formula	space group	case	method	remark	result
c-In2O3	-	Na substitutional on In, 6-coordinate In site, mean In–O bond length 2.19 Å, spin-only moments 1 μB (charge +1) and 0 μB (charge 0)	HISS	the same atoms are lower as another defect; the carrier changes its orbital on the way; such barriers missed their lab check, and real ones can be far lower	classical electron capture barrier at charge +1 from the configuration coordinate diagram 0.26 eV; Marcus electron-capture barrier, q = +1 0.51 eV
beta-Si3N4	-	C substitutional on N next to a N vacancy, 3-fold Si-coordinated N site (mean distance 1.73 Å) and 3-fold Si-coordinated N site (mean distance 1.74 Å), total magnetic moment 1 μB for q = -1 and 0 μB for q = -2, metastable configuration for q = -2	r²SCAN	the pair isn't bound at some charges; from an extrapolated curve; such barriers missed their lab check, and real ones can be far lower	classical hole capture barrier at charge -2 from the configuration coordinate diagram 1.75 eV
ZrSiO4	I41/amd	N substitutional on O, overall spin moment 1 μB when the defect charge is +4, 2 μB when it is +3	HSE06	it has rearranged away from the named sites; the same atoms are lower as another defect; one charge is never the lowest (negative U); one vibration describes it poorly; such barriers missed their lab check, and real ones can be far lower	classical hole capture barrier at charge +3 from the configuration coordinate diagram 0.74 eV
wurtzite GaN	-	As substitutional on N next to a B substitutional on Ga, overall spin moment 0 μB when the defect charge is +2, 1 μB when it is +1	HSE06	one vibration describes it poorly; from an extrapolated curve; such barriers missed their lab check, and real ones can be far lower	classical electron capture barrier at charge +2 from the configuration coordinate diagram 0.18 eV
zinc blende GaP	-	Ti substitutional on Ga, overall spin moment 0 μB when the defect charge is +1, 1 μB when it is 0	DD-r2SCAN	such barriers missed their lab check, and real ones can be far lower	classical hole capture barrier at charge 0 from the configuration coordinate diagram 0.52 eV; E_b (Marcus), hole capture, q = 0 0.48 eV
monoclinic HfO2	-	C substitutional on O next to a Si substitutional on Hf, O sublattice position coordinated by 4 Hf atoms, mean separation 2.20 Å, total spin magnetization 0 μB (charge state +2), 1 μB (charge state +1), metastable state of the +2 defect	DD-r2SCAN	it has rearranged away from the named sites; one charge is never the lowest (negative U); the host also self-traps holes; such barriers missed their lab check, and real ones can be far lower	classical hole capture barrier at charge +1 from the configuration coordinate diagram 0.43 eV; E_b (Marcus), hole capture, q = +1 0.38 eV
beta-Ga2O3	C2/m	Mg substitutional on Ga next to a Ga vacancy, Ga site of CN 4 (mean Ga–O 1.84 Å) plus Ga site of CN 6 (mean Ga–O 2.00 Å), net spin 1 μB at charge +1, 2 μB at charge 0, metastable at charges +1 and 0	HSE06	the same atoms are lower as another defect; may be a broken-symmetry spin state; one charge is never the lowest (negative U); the pair isn't bound at some charges; the carrier's state changes on the way, so the curve is extrapolated; the carrier changes its orbital on the way; from an extrapolated curve; such barriers missed their lab check, and real ones can be far lower	classical electron capture barrier at charge +1 from the configuration coordinate diagram 1.01 eV
α-quartz SiO2	-	Sn substitutional on Si next to an interstitial H atom, overall spin moment 0 μB when the defect charge is +1, 1 μB when it is 0	HISS	one vibration describes it poorly; such barriers missed their lab check, and real ones can be far lower	classical hole capture barrier at charge 0 from the configuration coordinate diagram 2.08 eV; E_b (Marcus), hole capture, q = 0 0.91 eV